Relaxed structures from a DFT study of interstitial H in amorphous In-Sb oxide (In:Sb = 5:1)

They can include metastable forms and reference structures, such as a clean host or a free molecule. Learned potentials proposed many of the starting structures, and made any amorphous part.

A periodic cell (HIn50O100Sb10, charge +1), relaxed in r2SCAN:
161
Lattice="12.938 0 0 0 12.938 0 0 0 12.938" pbc="T T T"
In 7.553 0.149 0.109
O 3.008 7.398 0.058
In 4.451 12.024 0.103
O 0.691 0.476 0.247
Sb 10.9 4.449 0.393
O 10.232 9.206 0.425
O 8.481 11.237 0.519
In 11.806 1.433 0.615
In 3.269 5.069 0.59
O 7.328 8.887 0.791
O 2.158 10.965 0.863
O 5.594 2.856 1.09
In 3.067 9.178 1.1
In 10.789 11.246 1.089
O 3.418 0.575 1.207
O 2.579 3.151 1.231
In 0.108 6.807 1.224
O 12.357 3.442 1.277
In 5.791 7.476 1.29
O 7.556 6.142 1.398
O 11.178 6.062 1.443
In 7.596 3.143 1.64
O 6.041 11.972 1.669
O 9.55 3.967 1.789
O 4.746 5.744 1.876
O 8.117 1.083 1.989
O 1.567 5.579 2.015
In 1.644 12.648 2.036
O 1.271 8.327 2.2
In 7.483 10.38 2.293
In 4.164 2.23 2.43
O 4.57 8.77 2.384
O 12.427 11.581 2.493
O 10.9 1.178 2.563
In 0.965 3.562 2.698
O 9.514 11.562 2.935
In 8.459 6.865 3.147
O 0.991 1.427 3.165
O 8.761 8.878 3.288
O 6.77 4.1 3.391
In 0.48 9.87 3.36
Sb 9.242 0.608 3.512
Sb 5.282 5.397 3.738
In 2.005 6.847 3.729
O 6.414 7.049 3.715
O 1.928 11.32 3.677
O 3.919 3.946 3.811
In 10.271 3.983 3.751
In 12.326 0.325 3.939
In 5.702 12.288 3.858
O 4.784 1.172 4.045
O 6.316 10.286 4.012
O 12.234 3.581 4.196
O 8.934 2.456 4.283
O 11.706 9.18 4.32
O 3.951 6.78 4.369
In 5.021 8.727 4.504
In 9.838 10.089 4.508
O 7.746 12.806 4.507
O 1.523 4.947 4.555
O 9.165 5.562 4.572
O 12.147 6.35 4.569
O 1.181 8.367 4.926
O 10.524 0.312 4.99
In 7.226 3.344 5.337
O 5.694 4.932 5.632
O 3.522 10.005 5.646
Sb 12.791 4.815 5.67
In 2.078 11.587 5.709
In 3.125 4.233 5.788
Sb 12.388 7.935 5.758
O 0.062 12.541 5.883
O 2.593 0.6 5.964
O 5.422 12.19 5.993
In 4.562 1.119 6.35
O 10.532 7.767 6.444
O 9.882 10.798 6.372
O 11.043 4.435 6.497
In 7.359 12.842 6.549
O 6.541 1.867 6.576
O 1.016 3.563 6.602
In 9.424 5.932 6.723
O 5.165 8.369 6.72
In 0.955 1.498 6.757
O 3.381 5.921 6.927
O 0.284 6.374 6.893
In 11.034 12.494 6.948
O 8.458 3.887 6.996
O 3.801 2.89 7.125
O 12.601 9.402 7.061
In 5.395 6.335 7.253
O 9.219 0.825 7.445
Sb 3.787 9.542 7.51
O 11.894 1.542 7.56
In 10.184 2.784 7.552
O 7.45 6.225 7.627
O 2.322 11.033 7.791
In 10.592 9.391 7.961
O 2.33 8.411 8.09
In 1.974 6.3 8.294
H 9.056 0.608 8.376
O 7.114 12.156 8.458
O 8.625 9.256 8.566
O 4.37 0.693 8.77
O 1.632 1.376 8.793
In 7.307 4.099 8.833
O 10.608 11.504 8.792
O 9.808 6.322 8.851
In 0.775 9.721 8.908
O 5.165 4.93 8.984
O 4.51 10.284 9.118
In 3.554 2.793 9.158
In 8.03 7.45 9.292
In 2.681 12.507 9.323
O 12.247 3.982 9.411
O 2.109 4.38 9.364
O 9.336 3.317 9.49
O 5.851 7.644 9.484
In 8.482 11.111 9.547
In 12.724 1.874 9.614
O 11.889 8.941 9.639
In 6.199 0.463 9.837
O 6.38 2.56 9.909
O 0.584 11.674 9.914
O 0.738 6.552 10.006
O 11.031 0.991 10.213
In 10.524 4.995 10.184
O 3.454 6.919 10.283
O 7.225 5.54 10.53
Sb 5.247 6.08 10.598
Sb 0.699 4.564 10.705
O 8.221 0.098 10.817
O 1.845 9.268 10.835
In 5.276 9.253 10.807
In 11.333 11.974 10.791
In 9.305 1.883 11.105
O 7.131 10.207 11.075
O 9.805 10.433 11.086
O 3.713 2.432 11.195
O 0.773 2.72 11.35
Sb 1.888 7.406 11.408
O 8.828 7.909 11.362
O 2.871 12.543 11.433
In 11.471 8.895 11.631
O 12.055 5.176 11.781
O 5.729 0.36 11.945
In 5.659 2.732 11.936
In 1.32 11.182 11.902
O 4.827 4.8 11.989
O 9.534 5.074 12.07
O 1.763 5.434 12.089
O 5.854 7.329 12.072
O 10.736 2.774 12.343
Sb 8.518 9.61 12.342
O 12.272 10.75 12.317
In 7.951 6.319 12.369
O 0.207 7.83 12.407
In 2.314 1.636 12.47
O 7.763 2.351 12.533
O 4.392 10.019 12.496
O 10.596 12.878 12.751

A periodic cell (HIn50O100Sb10, charge +1), relaxed in HSE06:
161
Lattice="12.938 0 0 0 12.938 0 0 0 12.938" pbc="T T T"
In 7.545 0.156 0.112
O 2.976 7.402 0.057
In 4.461 12.039 0.093
O 0.693 0.506 0.281
Sb 10.911 4.444 0.398
O 10.233 9.233 0.407
O 8.48 11.253 0.516
In 11.794 1.426 0.621
In 3.276 5.068 0.586
O 7.323 8.925 0.781
O 2.123 10.939 0.877
O 5.602 2.845 1.084
In 3.074 9.177 1.086
In 10.781 11.25 1.089
O 3.41 0.565 1.193
O 2.585 3.154 1.24
In 0.144 6.795 1.191
O 12.348 3.422 1.274
In 5.809 7.473 1.305
O 11.232 6.039 1.434
O 7.59 6.209 1.41
In 7.601 3.123 1.643
O 6.048 11.982 1.66
O 9.548 3.98 1.785
O 4.757 5.73 1.875
O 8.12 1.083 2
O 1.569 5.562 2.012
In 1.65 12.645 2.033
O 1.268 8.311 2.197
In 7.489 10.388 2.292
In 4.164 2.236 2.407
O 4.557 8.745 2.369
O 12.389 11.532 2.499
O 10.893 1.139 2.56
In 0.945 3.544 2.687
O 9.494 11.563 2.94
O 0.965 1.408 3.167
In 8.434 6.885 3.194
O 8.749 8.888 3.319
O 6.77 4.11 3.378
In 0.471 9.84 3.35
Sb 9.24 0.61 3.517
In 10.257 4.004 3.741
Sb 5.277 5.394 3.737
In 1.996 6.826 3.721
O 6.391 7.051 3.711
O 1.857 11.332 3.699
O 3.946 3.931 3.847
In 5.717 12.29 3.845
In 12.319 0.274 3.924
O 4.694 1.114 3.994
O 6.276 10.284 3.974
O 12.212 3.612 4.179
O 8.947 2.463 4.281
O 3.941 6.77 4.348
O 11.713 9.162 4.339
In 5.003 8.723 4.493
In 9.867 10.101 4.491
O 7.746 12.818 4.509
O 1.511 4.935 4.552
O 9.153 5.563 4.588
O 12.129 6.343 4.595
O 1.17 8.333 4.912
O 10.522 0.295 4.974
In 7.262 3.405 5.335
O 5.738 4.969 5.614
Sb 12.779 4.808 5.662
O 3.523 10.008 5.655
In 2.071 11.581 5.719
In 3.099 4.227 5.795
Sb 12.394 7.918 5.768
O 0.044 12.555 5.89
O 2.571 0.58 6.008
O 5.419 12.236 5.97
In 4.535 1.157 6.248
O 9.95 10.779 6.357
O 6.502 1.906 6.482
O 11.042 4.436 6.508
O 10.562 7.748 6.484
In 7.32 12.907 6.542
O 0.989 3.533 6.564
In 9.434 5.943 6.75
O 5.133 8.349 6.71
In 0.921 1.48 6.757
O 3.405 5.888 6.939
O 0.306 6.349 6.879
In 11.014 12.51 6.943
O 8.444 3.905 7.039
O 3.773 2.875 7.125
O 12.624 9.364 7.071
In 5.422 6.331 7.242
O 9.204 0.856 7.414
Sb 3.776 9.523 7.507
O 11.87 1.549 7.576
In 10.175 2.802 7.564
O 7.476 6.295 7.614
O 2.326 11.008 7.79
In 10.611 9.409 7.957
O 2.337 8.392 8.094
H 9.011 0.622 8.331
In 1.987 6.282 8.281
O 7.156 12.226 8.459
O 8.655 9.279 8.582
O 4.349 0.678 8.822
O 1.6 1.35 8.792
O 10.607 11.529 8.789
In 7.324 4.127 8.884
O 9.792 6.298 8.884
In 0.781 9.697 8.912
O 5.242 4.991 8.983
O 4.519 10.25 9.095
In 3.461 2.705 9.151
In 8.047 7.478 9.293
In 2.664 12.48 9.324
O 12.259 3.987 9.42
O 2.108 4.363 9.355
O 9.357 3.314 9.51
O 5.888 7.67 9.537
In 8.488 11.132 9.546
In 12.707 1.889 9.615
O 11.886 8.957 9.644
In 6.196 0.481 9.846
O 6.424 2.564 9.932
O 0.613 11.637 9.909
O 0.77 6.531 9.998
In 10.54 4.989 10.202
O 11.055 0.989 10.258
O 3.476 6.909 10.3
O 7.24 5.553 10.57
Sb 5.274 6.099 10.614
Sb 0.715 4.557 10.701
O 8.22 0.108 10.835
O 1.848 9.242 10.83
In 5.293 9.274 10.812
In 11.339 11.97 10.79
In 9.304 1.876 11.113
O 7.138 10.23 11.075
O 9.801 10.452 11.086
O 3.709 2.425 11.196
O 0.795 2.718 11.326
Sb 1.899 7.39 11.395
O 8.811 7.939 11.371
O 2.851 12.532 11.436
In 11.483 8.915 11.633
O 12.076 5.135 11.782
O 5.733 0.362 11.944
In 5.654 2.743 11.93
In 1.338 11.146 11.895
O 4.823 4.802 11.972
O 9.569 5.113 12.086
O 1.778 5.427 12.076
O 5.851 7.325 12.102
Sb 8.518 9.636 12.339
O 12.287 10.756 12.295
O 10.711 2.772 12.368
In 7.98 6.345 12.384
O 0.204 7.804 12.374
In 2.312 1.625 12.468
O 7.761 2.342 12.545
O 4.372 10.046 12.475
O 10.62 12.863 12.758

A periodic cell (HIn50O100Sb10, charge -1), relaxed in r2SCAN:
161
Lattice="12.938 0 0 0 12.938 0 0 0 12.938" pbc="T T T"
In 7.55 0.149 0.105
O 2.998 7.387 0.064
In 4.452 12.012 0.101
O 0.673 0.421 0.164
Sb 10.887 4.425 0.385
O 10.211 9.186 0.438
O 8.446 11.228 0.49
In 11.799 1.405 0.629
In 3.277 5.077 0.581
O 7.324 8.886 0.808
O 2.16 10.952 0.846
O 5.58 2.83 1.09
In 3.047 9.165 1.103
In 10.8 11.206 1.105
O 3.398 0.563 1.172
O 2.595 3.161 1.19
O 12.383 3.432 1.2
In 0.098 6.8 1.237
In 5.798 7.482 1.31
O 11.17 6.05 1.423
O 7.577 6.158 1.421
In 7.588 3.141 1.614
O 6.037 11.988 1.67
O 9.539 3.965 1.794
O 4.768 5.729 1.866
O 8.138 1.099 1.974
O 1.579 5.591 2.013
In 1.612 12.618 2.007
O 1.239 8.336 2.215
In 7.494 10.397 2.299
In 4.133 2.203 2.42
O 4.533 8.742 2.393
O 12.433 11.598 2.495
O 10.918 1.216 2.606
In 0.967 3.569 2.642
O 9.451 11.535 2.853
O 1.007 1.439 2.984
In 8.465 6.922 3.173
O 8.771 8.923 3.343
O 6.771 4.078 3.387
In 0.466 9.9 3.385
Sb 9.253 0.584 3.499
Sb 5.279 5.388 3.735
In 1.978 6.864 3.748
O 6.402 7.052 3.708
O 1.945 11.324 3.679
O 3.924 3.933 3.808
In 10.237 3.987 3.768
In 5.709 12.288 3.891
In 12.382 0.405 4.042
O 4.697 1.13 4.045
O 12.241 3.776 4.044
O 6.276 10.273 3.986
O 11.69 9.211 4.344
O 8.981 2.417 4.351
O 3.939 6.772 4.36
In 4.995 8.726 4.512
In 9.864 10.223 4.518
O 7.731 12.819 4.481
O 1.539 4.963 4.56
O 9.144 5.58 4.573
O 12.178 6.401 4.56
O 1.18 8.402 4.948
O 10.504 12.909 4.873
H 12.719 1.857 5.189
In 7.213 3.327 5.333
O 5.7 4.94 5.622
Sb 12.785 4.825 5.652
O 3.516 10.013 5.674
In 3.109 4.226 5.792
Sb 12.375 7.953 5.771
In 1.98 11.527 5.752
O 12.933 12.296 5.95
O 5.499 12.207 6.015
O 2.545 0.523 6.075
In 4.527 1.071 6.367
O 11.016 4.359 6.417
O 9.827 10.716 6.446
O 10.538 7.728 6.474
O 6.486 1.9 6.585
In 7.433 12.92 6.603
In 0.846 1.518 6.669
O 1.029 3.659 6.669
In 9.433 5.898 6.733
O 5.152 8.352 6.719
O 3.389 5.915 6.933
O 0.254 6.383 6.895
O 8.423 3.902 6.993
In 10.94 12.474 6.985
O 3.803 2.88 7.11
O 12.593 9.373 7.102
O 9.23 0.767 7.299
In 5.403 6.325 7.256
In 10.066 2.633 7.478
Sb 3.773 9.514 7.53
O 11.859 1.499 7.647
O 7.456 6.249 7.619
O 2.311 10.976 7.838
In 10.579 9.354 7.992
O 2.322 8.371 8.104
In 1.94 6.263 8.268
O 7.021 12.083 8.472
O 8.622 9.253 8.625
O 4.343 0.679 8.769
O 1.608 1.389 8.755
In 7.293 4.07 8.834
O 10.627 11.453 8.844
O 9.806 6.306 8.858
In 0.763 9.698 8.931
O 5.184 4.928 8.979
In 3.466 2.736 9.129
O 4.511 10.242 9.128
In 8.031 7.44 9.299
In 2.629 12.513 9.293
O 12.26 3.992 9.404
O 2.121 4.387 9.384
O 9.325 3.298 9.469
O 5.854 7.63 9.496
In 8.512 11.174 9.518
In 12.699 1.872 9.592
O 11.889 8.887 9.663
In 6.189 0.436 9.827
O 6.398 2.529 9.918
O 0.571 11.66 9.921
O 0.741 6.543 10.005
In 10.515 4.952 10.165
O 11.074 0.981 10.336
O 3.465 6.914 10.306
O 7.227 5.524 10.538
Sb 5.252 6.066 10.6
Sb 0.693 4.556 10.709
In 5.281 9.241 10.815
O 1.844 9.258 10.849
In 11.326 11.955 10.825
O 8.209 0.072 10.86
In 9.281 1.862 11.058
O 7.123 10.198 11.066
O 9.797 10.415 11.096
O 3.695 2.422 11.173
O 0.773 2.712 11.336
Sb 1.883 7.395 11.407
O 8.822 7.894 11.378
O 2.88 12.525 11.404
In 11.447 8.868 11.645
O 12.038 5.154 11.771
O 5.714 0.357 11.94
In 5.638 2.704 11.927
In 1.305 11.205 11.901
O 4.827 4.782 11.985
O 9.527 5.064 12.061
O 1.752 5.428 12.094
O 5.858 7.307 12.088
Sb 8.497 9.609 12.333
O 12.271 10.71 12.33
O 10.675 2.74 12.372
In 7.949 6.305 12.382
O 0.2 7.809 12.411
In 2.302 1.617 12.453
O 7.744 2.357 12.516
O 4.404 9.998 12.515
O 10.587 12.84 12.804

A periodic cell (HIn50O100Sb10, charge -1), relaxed in HSE06:
161
Lattice="12.938 0 0 0 12.938 0 0 0 12.938" pbc="T T T"
In 7.526 0.144 0.116
O 2.969 7.386 0.063
In 4.445 12.015 0.101
O 0.671 0.445 0.194
Sb 10.898 4.422 0.39
O 10.217 9.213 0.423
O 8.451 11.242 0.497
In 11.789 1.399 0.634
In 3.285 5.069 0.573
O 7.319 8.922 0.796
O 2.152 10.933 0.852
O 5.582 2.811 1.094
In 3.057 9.158 1.091
In 10.797 11.215 1.109
O 3.382 0.552 1.165
O 2.6 3.162 1.2
O 12.371 3.412 1.206
In 0.136 6.791 1.199
In 5.821 7.476 1.32
O 11.225 6.028 1.414
O 7.612 6.222 1.423
In 7.592 3.113 1.624
O 6.042 11.997 1.66
O 9.537 3.974 1.786
O 4.775 5.717 1.86
O 8.144 1.091 1.984
O 1.578 5.573 2.011
In 1.601 12.608 2.006
O 1.239 8.321 2.211
In 7.497 10.403 2.298
In 4.125 2.198 2.409
O 4.531 8.721 2.376
O 12.416 11.565 2.496
O 10.91 1.184 2.599
In 0.948 3.553 2.639
O 9.448 11.534 2.871
O 0.998 1.426 2.99
In 8.437 6.929 3.214
O 6.768 4.089 3.374
O 8.755 8.923 3.366
In 0.456 9.873 3.378
Sb 9.253 0.587 3.507
Sb 5.27 5.383 3.729
In 1.97 6.838 3.74
O 6.379 7.048 3.699
O 1.891 11.324 3.695
O 3.941 3.922 3.838
In 10.231 4.001 3.753
In 5.727 12.296 3.889
In 12.376 0.394 4.039
O 4.632 1.082 4.009
O 12.223 3.781 4.049
O 6.24 10.276 3.953
O 8.981 2.434 4.334
O 3.929 6.765 4.334
O 11.697 9.191 4.36
In 4.977 8.726 4.499
In 9.881 10.207 4.508
O 7.735 12.833 4.484
O 1.523 4.951 4.563
O 9.139 5.575 4.579
O 12.15 6.384 4.595
O 1.166 8.362 4.931
O 10.502 12.937 4.873
H 12.696 1.859 5.181
In 7.24 3.383 5.336
O 5.734 4.969 5.6
Sb 12.77 4.816 5.655
O 3.506 10.022 5.68
In 3.088 4.22 5.803
Sb 12.381 7.935 5.782
In 1.969 11.532 5.758
O 5.503 12.248 6.005
O 12.923 12.31 5.957
O 2.528 0.516 6.102
In 4.506 1.095 6.305
O 11.006 4.368 6.436
O 9.883 10.716 6.423
O 6.456 1.932 6.506
O 10.567 7.722 6.512
In 7.408 0.042 6.602
O 1.007 3.639 6.649
In 0.813 1.501 6.656
In 9.43 5.923 6.746
O 5.112 8.342 6.7
O 3.423 5.882 6.947
O 0.277 6.364 6.885
In 10.918 12.503 6.977
O 3.775 2.865 7.118
O 8.386 3.94 7.058
O 12.617 9.345 7.106
In 5.446 6.33 7.228
O 9.22 0.811 7.26
In 10.052 2.662 7.49
O 7.496 6.435 7.517
Sb 3.759 9.502 7.52
O 11.835 1.517 7.654
O 2.31 10.957 7.838
In 10.6 9.39 7.984
O 2.33 8.354 8.105
In 1.958 6.247 8.252
O 7.053 12.14 8.479
O 8.661 9.291 8.646
O 4.314 0.659 8.802
O 1.57 1.359 8.752
O 10.622 11.488 8.838
In 7.309 4.048 8.913
O 9.77 6.262 8.886
In 0.77 9.673 8.931
O 5.285 4.991 8.962
In 3.39 2.663 9.127
O 4.523 10.208 9.1
In 8.048 7.476 9.275
In 2.604 12.491 9.292
O 12.265 4 9.412
O 2.12 4.37 9.375
O 9.336 3.275 9.503
O 5.897 7.653 9.547
In 8.519 11.2 9.527
In 12.68 1.889 9.585
O 11.886 8.907 9.665
In 6.165 0.433 9.841
O 6.393 2.513 9.944
O 0.587 11.619 9.921
O 0.775 6.524 9.995
In 10.521 4.939 10.182
O 3.494 6.899 10.321
O 11.099 0.976 10.372
O 7.248 5.526 10.564
Sb 5.287 6.08 10.609
Sb 0.705 4.55 10.703
O 1.852 9.23 10.84
In 5.302 9.264 10.812
In 11.347 11.949 10.819
O 8.2 0.078 10.881
In 9.291 1.835 11.087
O 7.131 10.222 11.074
O 9.801 10.44 11.102
O 3.684 2.406 11.176
O 0.79 2.711 11.31
Sb 1.9 7.378 11.391
O 8.809 7.928 11.38
O 2.856 12.512 11.403
In 11.46 8.89 11.645
O 12.057 5.116 11.771
O 5.704 0.346 11.943
In 5.622 2.699 11.934
In 1.326 11.162 11.893
O 4.822 4.775 11.957
O 9.559 5.097 12.078
O 1.766 5.42 12.08
O 5.866 7.288 12.115
Sb 8.504 9.634 12.333
O 12.291 10.714 12.316
O 10.658 2.741 12.395
In 7.979 6.335 12.386
O 0.202 7.786 12.375
In 2.293 1.604 12.453
O 7.734 2.338 12.532
O 4.387 10.014 12.489
O 10.613 12.828 12.804

A periodic cell (HIn50O100Sb10, charge +1), relaxed in r2SCAN:
161
Lattice="12.938 0 0 0 12.938 0 0 0 12.938" pbc="T T T"
In 7.565 0.173 0.093
O 3.015 7.407 0.069
In 4.471 12.037 0.103
O 0.702 0.483 0.267
Sb 10.912 4.455 0.368
O 10.226 9.215 0.435
O 8.483 11.256 0.5
In 11.806 1.439 0.591
In 3.287 5.052 0.59
O 7.337 8.907 0.789
O 2.155 10.96 0.882
O 5.585 2.846 1.076
In 3.075 9.181 1.119
In 10.781 11.26 1.086
O 3.435 0.575 1.219
O 2.59 3.142 1.238
In 0.144 6.777 1.218
O 12.358 3.441 1.271
In 5.804 7.502 1.291
O 7.564 6.154 1.394
O 11.208 6.048 1.453
In 7.593 3.176 1.589
O 6.056 11.997 1.676
O 9.551 3.989 1.759
O 4.737 5.781 1.868
O 8.141 1.127 1.953
O 1.589 5.565 2.043
In 1.663 12.651 2.044
O 1.27 8.318 2.226
In 7.49 10.4 2.285
O 4.613 8.835 2.382
O 10.919 1.185 2.549
In 4.18 2.23 2.453
O 12.412 11.566 2.485
In 0.969 3.554 2.698
O 9.475 11.569 2.913
O 1.019 1.425 3.194
In 8.449 6.867 3.159
O 6.739 4.135 3.333
O 8.769 8.873 3.288
In 0.448 9.867 3.358
Sb 9.248 0.641 3.491
In 10.314 4.02 3.7
Sb 5.255 5.436 3.728
O 6.404 7.079 3.695
O 1.893 11.319 3.69
O 3.904 3.974 3.811
In 1.989 6.854 3.765
In 12.344 0.303 3.93
In 5.753 12.349 3.859
O 6.372 10.329 4.049
O 4.758 1.182 4.103
O 12.252 3.597 4.193
O 8.987 2.499 4.266
O 3.947 6.835 4.359
O 11.672 9.256 4.4
In 5.04 8.773 4.502
In 9.795 10.131 4.513
O 7.733 12.922 4.484
O 1.511 4.975 4.602
O 9.105 5.513 4.583
O 12.094 6.35 4.612
O 10.541 0.214 4.924
O 1.137 8.381 4.946
In 7.337 3.526 5.26
O 5.729 4.986 5.601
Sb 12.777 4.801 5.705
O 3.546 10.052 5.659
In 2.037 11.581 5.722
In 3.113 4.174 5.799
Sb 12.353 7.941 5.785
O 0.047 12.551 5.894
O 5.61 12.195 6.014
O 2.657 0.544 6.085
O 9.443 10.954 6.333
In 4.661 1.032 6.451
O 11.033 4.402 6.521
O 10.486 7.808 6.456
In 7.664 12.238 6.502
O 6.584 2.086 6.612
O 1.029 3.519 6.591
O 5.154 8.378 6.722
In 0.945 1.448 6.757
In 9.445 5.934 6.753
H 7.417 1.686 6.942
O 3.383 5.885 6.914
O 0.26 6.373 6.922
O 8.446 3.956 7.011
In 10.852 12.606 6.984
O 3.899 2.863 7.114
O 12.542 9.403 7.1
In 5.395 6.344 7.245
O 9.054 0.85 7.27
In 10.058 2.671 7.502
Sb 3.771 9.54 7.518
O 11.87 1.552 7.561
O 7.452 6.274 7.624
O 2.289 11.01 7.805
O 2.315 8.396 8.071
In 10.595 9.33 8.071
In 1.985 6.288 8.291
O 7.034 12.022 8.469
O 8.624 9.289 8.592
O 10.643 11.445 8.741
O 4.386 0.669 8.76
O 1.633 1.375 8.8
In 7.293 4.122 8.845
O 9.829 6.378 8.862
In 0.776 9.718 8.923
O 5.179 4.96 8.981
In 3.554 2.776 9.142
O 4.468 10.288 9.132
In 8.019 7.476 9.296
In 2.678 12.501 9.322
O 12.275 4.01 9.409
O 2.128 4.375 9.364
O 9.329 3.338 9.476
O 5.848 7.671 9.496
In 12.711 1.903 9.589
In 8.52 11.182 9.568
O 11.917 8.905 9.692
In 6.242 0.446 9.802
O 6.353 2.553 9.868
O 0.582 11.663 9.934
O 0.761 6.549 10.014
O 11.055 0.968 10.212
In 10.538 4.999 10.153
O 3.459 6.918 10.284
O 7.232 5.561 10.531
Sb 5.254 6.098 10.604
Sb 0.719 4.565 10.712
O 8.219 0.099 10.831
O 1.859 9.269 10.836
In 5.289 9.282 10.811
In 11.378 11.962 10.782
In 9.315 1.878 11.049
O 7.143 10.227 11.079
O 9.832 10.444 11.081
O 3.704 2.433 11.183
O 0.773 2.719 11.349
Sb 1.904 7.41 11.413
O 8.835 7.927 11.361
O 2.873 12.545 11.434
In 11.484 8.888 11.678
O 12.073 5.185 11.78
O 5.736 0.366 11.926
In 5.653 2.717 11.912
In 1.337 11.172 11.916
O 4.839 4.8 11.981
O 9.558 5.107 12.048
O 1.775 5.437 12.105
O 5.861 7.341 12.079
O 10.731 2.78 12.317
Sb 8.524 9.627 12.335
O 12.288 10.745 12.335
In 7.967 6.334 12.368
O 0.231 7.833 12.425
In 2.317 1.634 12.47
O 7.762 2.379 12.488
O 4.392 10.033 12.5
O 10.61 12.877 12.736

A periodic cell (HIn50O100Sb10, charge +1), relaxed in HSE06:
161
Lattice="12.938 0 0 0 12.938 0 0 0 12.938" pbc="T T T"
In 7.554 0.175 0.093
O 2.979 7.41 0.073
In 4.483 12.05 0.09
O 0.709 0.51 0.294
Sb 10.922 4.446 0.37
O 10.229 9.239 0.422
O 8.489 11.271 0.494
In 11.8 1.43 0.592
In 3.293 5.052 0.59
O 7.329 8.949 0.784
O 2.129 10.94 0.889
O 5.595 2.825 1.073
In 3.077 9.182 1.104
In 10.774 11.265 1.085
O 3.43 0.565 1.202
O 2.601 3.144 1.246
In 0.174 6.769 1.198
O 12.353 3.419 1.26
In 5.823 7.503 1.305
O 11.256 6.021 1.445
O 7.599 6.227 1.408
In 7.6 3.148 1.597
O 6.067 12.016 1.658
O 9.55 3.997 1.75
O 4.749 5.769 1.864
O 8.157 1.123 1.954
O 1.588 5.549 2.045
In 1.671 12.648 2.039
O 1.258 8.307 2.232
In 7.492 10.419 2.281
In 4.183 2.23 2.44
O 4.591 8.806 2.368
O 10.92 1.148 2.541
O 12.379 11.521 2.489
In 0.951 3.536 2.681
O 9.466 11.574 2.912
O 0.996 1.41 3.189
In 8.423 6.896 3.206
O 6.741 4.149 3.321
O 8.75 8.893 3.323
In 0.429 9.844 3.361
Sb 9.256 0.646 3.49
In 10.299 4.044 3.688
Sb 5.249 5.436 3.725
O 6.38 7.085 3.693
O 1.827 11.331 3.708
O 3.926 3.966 3.838
In 1.979 6.842 3.761
In 12.343 0.257 3.913
In 5.768 12.364 3.855
O 6.317 10.337 4.003
O 4.688 1.135 4.069
O 8.995 2.51 4.248
O 12.235 3.642 4.166
O 3.935 6.828 4.338
O 11.665 9.262 4.439
In 5.019 8.771 4.488
In 9.801 10.159 4.508
O 7.743 12.925 4.469
O 1.502 4.981 4.61
O 9.095 5.519 4.593
O 12.071 6.354 4.641
O 10.546 0.216 4.911
O 1.113 8.357 4.937
In 7.366 3.581 5.251
O 5.762 5.022 5.582
Sb 12.765 4.802 5.694
O 3.543 10.056 5.67
In 2.036 11.582 5.728
In 3.094 4.169 5.803
Sb 12.349 7.931 5.801
O 0.04 12.562 5.891
O 5.632 12.238 6.005
O 2.644 0.529 6.125
O 9.424 10.986 6.313
In 4.645 1.045 6.428
O 6.563 2.11 6.515
O 1.001 3.494 6.549
O 11.03 4.403 6.522
O 10.51 7.791 6.506
In 7.668 12.274 6.5
O 5.119 8.358 6.711
In 0.919 1.435 6.754
In 9.449 5.94 6.781
H 7.373 1.727 6.894
O 3.405 5.854 6.93
O 0.272 6.356 6.911
O 8.428 3.971 7.046
In 10.831 12.623 6.978
O 3.867 2.852 7.121
O 12.554 9.374 7.12
O 9.056 0.879 7.243
In 5.419 6.339 7.235
In 10.049 2.687 7.507
Sb 3.76 9.523 7.514
O 11.851 1.556 7.573
O 7.474 6.341 7.607
O 2.294 10.99 7.806
O 2.32 8.38 8.075
In 10.618 9.338 8.092
In 1.991 6.274 8.276
O 7.065 12.061 8.474
O 8.657 9.298 8.613
O 10.647 11.455 8.73
O 4.371 0.659 8.773
O 1.604 1.353 8.797
In 7.311 4.137 8.894
O 9.809 6.345 8.895
In 0.784 9.699 8.93
O 5.248 5.013 8.983
In 3.469 2.71 9.137
O 4.479 10.252 9.109
In 8.032 7.491 9.301
In 2.664 12.484 9.316
O 12.284 4.011 9.419
O 2.122 4.363 9.354
O 9.347 3.328 9.493
O 5.882 7.689 9.548
In 12.694 1.915 9.586
In 8.524 11.188 9.572
O 11.923 8.912 9.708
In 6.242 0.459 9.8
O 6.39 2.551 9.886
O 0.601 11.631 9.931
O 0.79 6.529 10.008
O 11.076 0.96 10.243
In 10.549 4.984 10.171
O 3.481 6.911 10.306
O 7.245 5.566 10.567
Sb 5.277 6.111 10.622
Sb 0.731 4.558 10.709
O 8.222 0.106 10.839
O 1.859 9.243 10.836
In 5.304 9.299 10.815
In 11.389 11.953 10.778
In 9.318 1.866 11.057
O 7.15 10.24 11.083
O 9.833 10.456 11.082
O 3.705 2.415 11.178
O 0.796 2.716 11.323
Sb 1.913 7.393 11.404
O 8.816 7.95 11.375
O 2.858 12.535 11.426
In 11.501 8.904 11.689
O 12.091 5.144 11.78
O 5.739 0.363 11.913
In 5.651 2.721 11.907
In 1.356 11.143 11.907
O 4.832 4.795 11.966
O 9.59 5.137 12.064
O 1.791 5.426 12.091
O 5.859 7.329 12.109
O 10.713 2.776 12.335
Sb 8.526 9.647 12.336
O 12.307 10.748 12.317
In 7.992 6.351 12.384
O 0.227 7.8 12.398
In 2.317 1.626 12.467
O 7.758 2.366 12.497
O 4.375 10.056 12.48
O 10.64 12.861 12.735
